First-principles data

According to r2SCAN+D3(BJ), a sheet of ZrSnS4 in C2/m (1 layer) has a direction-averaged hole mass m_h (harmonic mean) of 0.380 mₑ.
According to DFT-PBEsol, a neutral Co interstitial in HfCoAl2 in P4/mmm (32-atom cell) (remark: doubtful) has a net spin magnetization integrated over the cell of 2.947 μ_B.
At the r2SCAN+SOC level, the neutral v_Ga defect in MgAu8Ga2 in P-1, No. 2 (supercell size: 33 atoms) shows a DOS within ~0.4 eV of E_F of 0.252 states/eV per atom.
According to DFT-HSE06, RuIrCu2Al8 in C222 has a DOS within ~0.4 eV of E_F of 0.315 states/eV per atom.
At the DFT-PBEsol level, VCo3Ga2 in P4/mmm, No. 123 shows a second-order elastic constant C33 of 280.0 GPa, a second-order elastic constant C44 of 132.6 GPa, a Voigt-Reuss-Hill Poisson ratio ν_VRH of 0.307, a longitudinal wave speed c_L in a polycrystal of 6.205 km/s, a transverse wave speed c_T in a polycrystalline solid of 3.271 km/s and an elastic-constant Debye temperature T_D of 483.7 K.
At the r2SCAN+rVV10 level, the Cu_Pd defect (site 2 of 2) in Pd2P2O7 in C2/c, No. 15 (substitution level 1/8) shows a computed largest energy gap near the Fermi level of 0.723 eV and a computed occupied-unoccupied gap of 0.723 eV.
At the DFT-PBEsol level, the Pb_Sr defect in cubic perovskite SrSiO3 (substitution level 1/8) shows a cell length a of 3.659 Å, a mean dopant-site bond length (CN = 12) of 2.612 Å and a relative change in volume per atom of 0.596 %.
At the DFT-PBEsol level, the (110) surface of W3Cr2 in P4/mmm (6.4 Å film) shows a specific surface energy of 3.5 J m-2.
At the DFT-r2SCAN level, a ZnBr2(110) slab in I-42d, No. 122 (6.1 Å thick) shows a computed min. direct gap of 3.918 eV.
At the HSE03 level, a RuNiCu2(11-20) slab in R3m, No. 160 (7.7 Å thick) shows a computed bandgap energy of 0.0 eV.
According to evGW@r2SCAN, KAuBr6 in P-1 has a computed largest energy gap near the Fermi level of 3.902 eV and a computed occupied-unoccupied gap of 3.902 eV.
At the DFT-PBEsol level, V2GaC in R-3m, No. 166 shows a DOS within ~0.2 eV of E_F of 0.599 states/eV per atom and an average electron speed at the Fermi level of 3.232 10⁵ m/s.
According to vdW-DF3-opt1, HfZr2NbZn8 in Cm, No. 8 has a DOS within ~0.4 eV of E_F of 0.906 states/eV per atom.
According to DFT-r2SCAN, a β-Co(111) slab (8.0 Å thick) has a DOS within ~0.2 eV of E_F of 0.739 states/eV per atom, a spin polarization near E_F of -65.66 %, a highest spin magnetic moment among all atomic sites of 1.956 μ_B and an atomic orbital magnetic moment (most magnetic element) of 0.076 μ_B.
According to DFT-HSE06, a MgZr2In(100) slab in I4/mmm, No. 139 (8.7 Å thick) (remark: doubtful: it includes the strain energy of another functional's geometry) has a specific surface energy of 1.5 J m-2.
At the HSEsol level, Sc3Ti2TaN6 in C2/m, No. 12 shows a DOS within ~0.4 eV of E_F of 0.264 states/eV per atom.
At the HSE12 level, a (010) film of Ta3Al (about 10 Å thick (on the ordered crystal's own axes)) shows a computed bandgap energy of 0.0 eV.
At the DFT-PBEsol level, a MnCo3(100) slab in I4/mmm, No. 139 (5.2 Å thick) shows a nearest-neighbor distance averaged over all atoms of 2.402 Å, a distance between the top and bottom atomic planes of the slab of 3.765 Å and a shortest interatomic distance of 2.373 Å.
At the DFT-PBEsol level, Pd2F5 in P-1 shows a DOS within ~0.4 eV of E_F of 0.498 states/eV per atom.
According to DFT-HSE06, the (100) surface of CsNaPtAs2 in Cmcm (10.2 Å film) has a computed bandgap energy of 0.9 eV.
According to DFT-r2SCAN, a LaTl5S4(110) slab in C2/m, No. 12 (8.1 Å thick) has a specific surface energy of 0.4 J m-2.
At the DFT-r2SCAN level, the neutral v_Al defect (next to 6 Al, 4 Co, 2 Ni and 2 Ru) in Ru2Co3NiAl6 in Pmmm, No. 47 (supercell size: 24 atoms) shows a DOS within ~0.4 eV of E_F of 0.522 states/eV per atom.
At the rev-vdW-DF2 level, Hf2Ta2SSe7 in P3m1, No. 156 shows a DOS within ~0.4 eV of E_F of 0.365 states/eV per atom.
At the DFT-PBEsol level, Ba3Ta2O7 in I4/mmm, No. 139 shows a second-order elastic constant C33 of 255.0 GPa, a second-order elastic constant C44 of 49.55 GPa and a Voigt-Reuss-Hill Poisson ratio ν_VRH of 0.295.
According to DFT-PBEsol, the Co_Ir defect in IrPdGe in P4/nmm, No. 129 (substitution level 1/8) has a cell length a of 3.794 Å, a unit-cell edge length c of 6.305 Å, a mean dopant-site bond length (CN = 12) of 2.683 Å and a relative change in volume per atom of -1.773 %.
At the PET-MAD-S 1.6 (machine-learned potential) level, SrLaIn in P63/mmc shows a volume of 34 Å³/atom.
At the DFT (LDA) level, a neutral Cu interstitial in K2CuP in Cmcm (32-atom cell, from the pure elements) (remark: doubtful: it includes the strain energy of another functional's geometry) shows a formation energy of 2.3 eV.
According to DFT-HSE06, the (11-20) surface of MgO in P63mc (4.9 Å film) has a computed min. direct gap of 4.143 eV. In the lab, bulk MgO (Fm-3m) shows a band gap of 7.83 eV.
At the vdW-DF3-opt1 level, the neutral Zr_i defect in Zr3NO in R-3, No. 148 (30-atom supercell, elemental reference states) (remark: doubtful: it includes the strain energy of another functional's geometry) shows a formation energy of 4.6 eV.
At the DFT-r2SCAN level, the neutral Sc_Al defect in Y3Sc2Al3O12 garnet (supercell size: 80 atoms) shows a computed largest energy gap near the Fermi level of 5.093 eV and a computed occupied-unoccupied gap of 5.093 eV. Measurements on undoped Y3Sc2Al3O12 (garnet, Ia-3d) find a band gap of 6.0 eV (298 K).
At the DFT-r2SCAN level, the Ti_Zr defect in K2PbZrTe4 in P2/m, No. 10 (substitution level 1/4) shows a computed largest energy gap near the Fermi level of 0.260 eV and a computed occupied-unoccupied gap of 0.260 eV.
According to CAM-B3LYP, Mg2Mn2Te3Se in Fmm2, No. 42 (remark: not the ground state; doubtful: it includes the strain energy of another functional's geometry) has a formation energy referenced to the P-4m2 phases of MgMnTe2 and MgMnSe2 of 10.45 meV per atom.